Crystal, Space group, Case, Functional, Remark, Surface formation energy [J m⁻²]
B₅N₄P, I4̄, "(100)-oriented surface, 6.0 Å film", PET-OMAD-S (machine-learned potential), -, 2.82
Zr₃N₄ (trizirconium tetranitride), R3̄m, "(112̄0)-oriented surface, 3.4 Å film", HSE06 hybrid DFT, -, 1.82
InAgBa₄, P4/mmm, "(101)-oriented surface, 15.9 Å film", SOGGA, doubtful: it includes the strain energy of another functional's geometry, 0.51
Bi₄ZnMgSr₂, I4̄m2, "(100)-oriented surface, 11.4 Å film", HSE06 hybrid DFT, doubtful: it includes the strain energy of another functional's geometry, 0.59